Calculated properties

| Compound | Symmetry | System | Theory | Remark | Result |
|---|---|---|---|---|---|
| unsupported (101) nanosheet comprising 5 cationic layers of t-Hf₀.₅Zr₀.₅O₂ (P42/nmc) | - | indexed with a = 3.6 Å, b = 3.6 Å, c = 5.2 Å, alternating Hf/Zr layers, coverage of 6 H₂O per 45 Å² surface cell on each side | r2SCAN on r2SCAN+rVV10 geometries | the same calculation in r2SCAN+rVV10 missed its lab check | surface energy (mean of both faces, relative to the crystal and free H2O at 0 K) -0.82 J/m2; energy of adsorption on the initially bare film, per H₂O (negative when energetically favoured) -0.983 eV |
| a free-standing (111) film of 5 cation layers cut from cubic P-43m HfO2 | - | at -4.5% biaxial strain, bare, held to its symmetry | r2SCAN+rVV10 | not checked against measurements; keeps its phase only while its symmetry is held | surface energy (mean of both faces, relative to the equally strained crystal) 1.06 J/m2; E_rel (ref. bulk m-phase, P21/c, at zero strain) 525.4 meV per cation; E_rel with respect to the lowest minimum located for this film 50 meV per cation; vacuum level of the positively polarized surface relative to the negatively polarized surface 0.37 eV |
| freestanding ZrO₂ membrane with (-101) faces and 8 cation layers, derived from the monoclinic P21/c polymorph | - | HCl uptake: 3 per 35 Å² per face | one-shot HSE06 on r2SCAN+rVV10 orbitals and geometries | not checked against measurements | surface energy (mean of both faces, relative to the crystal and free HCl at 0 K) -0.22 J/m2; relative energy ΔE taking the bulk m-phase (P21/c) and isolated HCl at 0 K as zero -60.1 meV per cation; energy of adsorption on the initially bare film, per HCl (negative when energetically favoured) -1.167 eV |
| freestanding corundum-type Al₂O₃ (α phase, R-3c) nanosheet with (11-20) faces and a thickness of 6 cation layers | - | 2 adsorbed H₂O per face per 36 Å² surface unit cell, indices based on a 4.8 × 4.8 × 13.0 Å unit cell | one-shot HSE06 on r2SCAN+rVV10 orbitals and geometries | the same calculation in r2SCAN+rVV10 missed its lab check | surface energy (mean of both faces, relative to the crystal and free H2O at 0 K) 0.48 J/m2; energy of adsorption on the initially bare film, per H₂O (negative when energetically favoured) -1.825 eV |
| RhSi (rhodium silicide) | Pnma | (100) surface plane, outer planes as cut: Si/Rh2/Si/Si at depths of 0.0/1.0/2.1/2.8 Å, axes: 5.6 × 3.1 × 6.4 Å | RPBE//rev-vdW-DF2 | not checked against measurements | surface energy 2.18 J/m2 |
| a free-standing (001) film of 6 cation layers cut from anatase (I41/amd) TiO2 | - | 2×2 cell, with 3 HCl taken up on each face per 57 Å² cell | one-shot HSE06 on r2SCAN+rVV10 orbitals and geometries | not checked against measurements | surface energy (mean of both faces, relative to the crystal and free HCl at 0 K) 0.07 J/m2; energy of adsorption on the initially bare film, per HCl (negative when energetically favoured) -1.204 eV |
| (0001) slab in vacuum with 4 cation layers cleaved from bulk wurtzite ZnO (space group P6_3mc) | - | 2×2 surface unit cell, area 36 Å², 2 F⁻ added to the positively charged face and an equal number of H⁺ to the negatively charged face | r2SCAN+rVV10 | not checked against measurements | surface energy (mean of both faces, relative to the crystal and free HF at 0 K) 0.45 J/m2; E_rel (refs. bulk P63mc WZ and free HF, 0 K) 127.7 meV per cation |
| unsupported (110) thin film of fluorite-structured CeO₂ (Fm-3m) with 8 cation layers | - | HF uptake: 2 per 42 Å² per face | r2SCAN on r2SCAN+rVV10 geometries | not checked against measurements | surface energy (mean of both faces, relative to the crystal and free HF at 0 K) -0.06 J/m2; energy relative to the bulk cubic (fluorite, Fm-3m) phase and free HF at 0 K -17.9 meV per cation; energy of adsorption on the initially bare film, per HF (negative when energetically favoured) -1.654 eV |